Calculated properties

Q: What does PBEsol give for BaNb4O6 (space group No. 123) (cell and coordinates from the r²SCAN meta-GGA)?
A: The (ρ₀λ)_a, constant mean free path is 19.8 ×10⁻¹⁶ Ω m², the ρλ along the c axis at constant λ is 24.2 ×10⁻¹⁶ Ω m² and the ρλ product (constant mean free path, from the direction-averaged conductivity) is 21.1 ×10⁻¹⁶ Ω m².

Q: What does r²SCAN+rVV10 give for wurtzite AlN with Sc on 33.3% of the cation sites, with the dopants filling adjacent basal planes in turn (stress-free, Al32Sc16N48 cell)?
A: The static dielectric constant in the c-plane, strain-clamped is 9.71 and the static dielectric constant along c at fixed strain is 10.97.

Q: What does BEEF-vdW + harmonic transition-state theory on rescaled rev-vdW-DF2 geometries and vibrations give for oxygen in-diffusion at the Al-terminated (001) surface of θ-CuAl2 (weakest-bound O_ads of 7 per cell (9.6 atoms nm⁻²), starting in the first 2.15 Å below the surface and ending 2.15–5 Å below it, both at minimum-energy sites, coadsorbates staying on the surface) (remark: not checked against measurements; the layer reconstructs the surface, and other reconstructions may be lower; a host atom moved far off its site; a whole plane shifted sideways, so it may depend on the slab's size)?
A: The log₁₀ k (T = 200 °C, k in s⁻¹) is -0.1, the log₁₀ k (T = 300 °C, k in s⁻¹) is 2.2 and the log₁₀ k (T = 400 °C, k in s⁻¹) is 3.8.

Q: What does G0W0@r²SCAN + r²SCAN relaxation energies give for zirconium substituting for hafnium (Zr_Hf) in ferroelectric orthorhombic HfO2 (remark: less sure for a partly filled d or f shell; the carriers may be the host's own; a charge may not be stable; the host's gap may be too narrow; not converged with the cell's size; not checked against measurements)?
A: The (0/4-) level relative to the valence band maximum is 5.79 eV.

Q: What does r²SCAN+rVV10 give for a top Ti atom (originally bonded to 5 O) carrying 2 hfac (the surface has 2 H on its O atoms) on bare anatase TiO2(101) (lateral cell area of 1.55 nm²) (remark: a state may be metastable; crowded by its periodic images)?
A: The Bader charge on Ti is 2.35 e, the total Bader charge on the ligands is -1.44 e, the outward atomic displacement of Ti is 0.19 Å, the shortest Ti-surface bond distance, d_min is 1.85 Å and the number of bonds still linking the Ti atom to the surface is 4.

Q: What does LAK on r²SCAN geometries give for an In atom (bonded to 6 O and 1 H; to 6 O without the defect; 2.27 Å from the defect) at interstitial H (charge -1; as H on metal; nearest metals In at 1.9 Å, Zn at 1.9 Å, In at 2.3 Å, Ga at 3.1 Å and In at 3.3 Å) in low-density non-crystalline InGaZnO4 (mass density 4.75 g/cm³) (remark: such values missed their lab check, which had only other elements; a learned potential made the glass; usually not the lowest form at this charge; includes a lasting rearrangement of the glass)?
A: The ¹¹⁵In quadrupolar coupling constant C_Q is -262 MHz.

Task: estimate the HSE06 ΔSCF on r²SCAN+rVV10 geometries result for a Si atom (bonded to 2 H and 2 I, and to N of the surface) of intact adsorbed SiH2I2 on β-Si3N4(0001) with 6.0 NH2 and 6.0 NH per nm² (coverage 0.67 per nm²) (remark: its lab check passed, but had no case like this).
Answer: Si 2p3/2 XPS binding energy referred to the vacuum level of the surface before adsorption and calibrated to a single measured peak 105.32 eV and XPS chemical shift of Si 2p3/2 from the substrate component 0.64 eV

Task: estimate the HSE06 on r²SCAN+rVV10 geometries result for polar orthorhombic (Pca21) ZrO2 with Gd on 6.25% of the cation sites and compensating vacancies on 1.56% of the O sites ((001) film at -2% biaxial strain, one quasi-random Zr30Gd2O63 cell) (remark: not checked against measurements; 4f levels left out).
Answer: theoretical energy band gap (counting any defect levels) 5.14 eV

Q: What does rev-vdW-DF2 give for the bond scission CH3CH2OH(a) → CH2CH2OH(a) + H(a) on Ru(0001) with an ethylbenzene adlayer of 1.3 molecules/nm² (1.59 nm² cell, PhEt: ethylbenzene) (remark: this method missed its lab check on clean surfaces' barriers; any barrier to entering the layer is left out)?
A: The saddle-point energy with respect to the gaseous reactant is 0.13 eV.

Q: What does optB88-vdW//rev-vdW-DF2 give for CH3NC(CH3)NCH* + O* → CH3NC(CH3)NC* + OH* on Rh(111) (remark: not checked against measurements)?
A: The energy of reaction with all species adsorbed separately is 0.05 eV.

Task: estimate the rev-vdW-DF2 result for Ni(tmeda)Cl adsorbed on Ni(111) (tmeda: tetramethylethylenediamine) (remark: some starts fell apart, so it may be short-lived).
Answer: net Bader charge of the adsorbate 0.12 e, work function change upon adsorption at one adsorbate per 1.32 nm² -1.54 eV and highest harmonic vibrational frequency of the adsorbate 3051 cm⁻¹

Q: What does PBE0-D3(BJ)/SMD//B3LYP-D4 give for HF/H3O⁺-mediated cleavage of the Ti–N bond in aqueous solution (oxidised titanium nitride surface modelled as a TiF3-NH2 cluster) (route starting with metal binding of the new group, in 1 M pre-associated etchant with 3 extra explicit solvent waters) (remark: this method missed its lab check; includes the metal's uptake of water; the metal may hold too few waters)?
A: The free energy of the pre-reaction complex with respect to the isolated reactants at 25 °C is -85.6 kJ mol⁻¹, the G(TS1) − G(separated reactants) for Ti–F bond formation with H transfer at 25 °C is -50.4 kJ mol⁻¹, the relative Gibbs energy ΔG of the intermediate (bond uncleaved, incoming non-water group bound to the metal, 25 °C, separated reactants as zero) is -111.0 kJ mol⁻¹, the ΔG_TS2 (Ti-N breaking + H transfer, T = 25 °C, relative to the free reactants) is -48.6 kJ mol⁻¹ and the ΔGPC relative to isolated reactants (T = 25 °C) is -156.1 kJ mol⁻¹.

Q: What does r²SCAN with semicore states give for a Ga atom (bonded to 5 O at 1.83 to 2.04 Å) in amorphous In-Ga-O with In:Ga = 1:5 (non-defective cell, melt-quench realization 2) (remark: such values missed their lab check; a learned potential made the glass)?
A: The ⁷¹Ga quadrupolar coupling constant C_Q is -19.1 MHz.

Q: What does r2SCAN give for interstitial B at the metastable form of the coincidence interface of Al-terminated θ-CuAl2(001) with N-terminated WC-type TaN(0001) (most stable solute position, Γ = 1/1.08 atoms/nm², 3:15 interface supercell, twisted by 15°, TaN lattice strained 0.1% and -3.7%) (remark: an idealized interface, with no sites tried inside the TaN; the clean interface may be only metastable; a lower structure may exist)?
A: The r_min(B–Cu) measured from the solute is 2.08 Å, the r_min(B–Al) measured from the solute is 2.10 Å and the Voronoi volume of the B solute is 10.3 Å³.

Task: estimate the ωB97M-V//ωB97X-D3(BJ) result for the gas-phase dissociation VH4⁺ (rearranged) → VH3⁺ (rearranged) + H (remark: not checked against measurements).
Answer: dissociation energy at 0 K 2.05 eV

Task: estimate the ωB97M-V/SMD//B3LYP-D4 with no outer waters and a literature proton hydration energy result for the aqueous protolytic equilibrium [Ni(NH3)(H2O)5]²⁺ ⇄ [Ni(NH3)(OH)(H2O)4]⁺ + H⁺ (remark: this method missed its lab check; the method's mean absolute error on like measurements is 4.1 log units).
Answer: pKa (25 °C) 10.8 and standard Gibbs free energy of reaction at 25 °C 61.4 kJ mol⁻¹

Task: estimate the PBE0-D3(BJ)//ωB97X-D3(BJ) result for the gas-phase dissociation Ir(EtCp)(C2H4)2 → Ir(C2H4)2 + EtCp (remark: not checked against measurements).
Answer: bond dissociation energy D_0 3.78 eV

Q: What does DD-r²SCAN give for an interstitial nitrogen atom (N_i) in 3C-SiC (space group No. 216) (energetically preferred configuration in each charge state) (remark: not checked against measurements)?
A: The minimum eigenvalue of the elastic dipole tensor P(q = +2), electron chemical potential at the VBM (positive for a defect that expands the host) is 10.1 eV, the elastic dipole P_mid (intermediate eigenvalue, positive for outward expansion of the crystal), charge +2, EF = VBM is 12.1 eV and the largest principal value of the elastic dipole tensor in charge state +2 with the Fermi level at the VBM (positive for lattice expansion) is 22.2 eV.

Q: What does RPBE on rescaled r²SCAN geometries give for an interstitial carbon atom (C_i) in W (space group No. 229) (lowest-energy site, C coordinated by 6 W, C from CH4 with H2 released) (remark: the same calculation in r2SCAN missed its lab check on heats of solution)?
A: The solution energy without ZPE correction is 3.30 eV and the dissolution energy with r2SCAN zero-point correction is 2.79 eV.

Task: estimate the ωB97M-V//ωB97X-D3(BJ) result for the gas-phase dissociative electron attachment e⁻ + BHMeCl → BHCl⁻ + CH3 (remark: not checked against measurements).
Answer: 0 K thermochemical limit for the reaction 3.85 eV

Q: What does LC-ωPBE-D3(BJ)/SMD//B3LYP-D4 give for Ge–O bond cleavage in Ge(OH)3-OSi(OH)3 (a cluster model of SiGe oxide) by HCl in aqueous solution (associative alternative to the most favorable pathway found, 1 M etchant as a preformed complex, 3 added explicit waters) (remark: this method missed its lab check)?
A: The ΔG‡(25 °C, largest rise from reactants or any earlier minimum) is 32.0 kJ mol⁻¹.

Q: What does r2SCAN give for WC (space group No. 187) (WC prototype, fully relaxed shear in the (0001)[1-100] slip system)?
A: The τ_true at shear strain γ = 1.4% is 4.44 GPa, the τ_true at shear strain γ = 3.5% is 11.0 GPa, the τ_true at shear strain γ = 7% is 21.4 GPa, the τ_true at shear strain γ = 10.5% is 30.3 GPa, the τ_true at shear strain γ = 12.2% is 33.6 GPa and the τ_true at shear strain γ = 14% is 35.9 GPa.

Task: estimate the r²SCAN+rVV10//rev-vdW-DF2 result for solid In(iPr-amd)3 (molecular crystal, space group R3, 1 formula unit per primitive cell, an ordered model of a disordered crystal) (remark: the same calculation in rev-vdW-DF2 missed its lab check on differences between like compounds; melting and decomposition are ignored).
Answer: log10 of the vapor pressure in Pa at 25 °C -6.1, log10 of the vapor pressure in Pa at 125 °C 0.0, log10 of the vapor pressure in Pa at 175 °C 2.0, log10 of the vapor pressure in Pa at 225 °C 3.7 and sublimation temperature at 1 Torr vapor pressure 450 K

Q: What does r²SCAN+rVV10 + transition-state theory with a kT/h prefactor give for an As DB with one Al, one Ga and one In back bond near the Al2O3/As-terminated In0.5Ga0.5As(001) interface (1.0 Å into the In0.5Ga0.5As from interface 2, the lower As-terminated (001) face of In0.5Ga0.5As against Al2O3, total charge 0, reaction: As• + H2 → As-H + H) (remark: one path at one site in one model; the released atom ends up bonded, not free; not checked against measurements)?
A: The common logarithm of the forward rate coefficient in s⁻¹, with zero-point correction, at 125 °C is 4.1 and the common logarithm of the forward rate coefficient in s⁻¹, with zero-point correction, at 400 °C is 7.9.

Q: What does HSE06 give for O-site vacancy in amorphous quaternary In–Ga–Zn–O, In:Ga:Zn = 5:1:6 (mean over 3 sites with 1 In + 1 Ga + 2 Zn around the O site, Fermi level at the conduction band minimum, against ½O2) (remark: a learned potential made the glass; not checked against measurements; some of its traps are shallow in r2SCAN, and may ionise in a larger cell)?
A: The formation energy at charge 0 is 3.47 eV.

Task: estimate the HSE06 on r²SCAN geometries result for an O atom (bonded to 1 In, 1 Ga and 1 Zn at 1.89 to 2.10 Å) (the higher in coupling of 2 such) in amorphous InGaZnO_x (In/Ga/Zn molar ratio 3/1/2) (non-defective cell, melt-quench realization 5) (remark: such values missed their lab check; a learned potential made the glass).
Answer: ¹⁷O quadrupole coupling C_Q (eQV_zz/h) 4.98 MHz

Q: What does r2SCAN give for nitrogen substituting for silicon (N_Si) in C54-TiSi2 (remark: not checked against measurements)?
A: The algebraically smallest eigenvalue of Pij, the elastic dipole tensor (positive if the crystal expands) is -12.4 eV, the P2, elastic dipole tensor eigenvalue with P1 ≤ P2 ≤ P3 (positive for expansion) is -3.7 eV and the elastic dipole tensor, max. principal value (> 0 for expansion) is 1.0 eV.

Q: What does r²SCAN-D4//ωB97X-D3(BJ) give for gaseous WOCl (name: chlorooxotungsten) (remark: not checked against measurements; a ground state's spin is unsure)?
A: The EA_ad is 1.50 eV and the anion vertical electron detachment energy (VEDE) is 1.62 eV.

Q: What does PBE0-D3(BJ)/SMD//B3LYP-D4 with 12 explicit outer waters give for the aqueous equilibrium [In(H2O)6]³⁺ + C2H8N2 ⇌ [In(C2H8N2)(H2O)4]³⁺ + 2 H2O (ligand, in any protonation state: ethylenediamine) (remark: the same calculation in ωB97M-V/SMD missed its lab check; the method's mean absolute error on like measurements is 2.2 log units; a structure keeps a stray imaginary mode)?
A: The base-10 logarithm of the binding constant K at 25 °C is 13.5.

Q: What does r²SCAN-D4//ωB97X-D3(BJ) give for the gas-phase dissociative ionization e⁻ + SeHEt → SeEt + H⁺ + 2 e⁻ (remark: not checked against measurements)?
A: The 0 K thermochemical limit for the reaction is 16.76 eV.

Q: What does optB88-vdW//r²SCAN+rVV10 give for the reaction OH* + BuNH2 → C4H10N* + H2O (BuNH2 = butylamine) on methylated amorphous SiO2 with 2.8 Si-CH3/nm² and 1.4 OH/nm² (model of SiOCH) (lateral cell area: 1.45 nm²) (remark: not checked against measurements; one patch of a glass that a learned potential made; the slab may have a lower form)?
A: The ΔE_rxn (separated reactants → adsorbed products) is -0.44 eV, the reaction energy between isolated reactants and isolated products is 0.00 eV and the product desorption energy is 0.44 eV.

Q: What does scalar-relativistic Hartree-Fock give for the Zr + In system (two neutral atoms in free space) (ΔE = E_pair − ΣE_atom, lowest electronic state identified) (remark: not checked against measurements)?
A: The interatomic potential at 1.3 Å is 70.27 eV, the interatomic potential at 1.4 Å is 48.85 eV, the interatomic potential at 1.5 Å is 34.24 eV, the interatomic potential at 1.6 Å is 24.18 eV, the interatomic potential at 1.8 Å is 12.14 eV and the interatomic potential at 2 Å is 5.585 eV.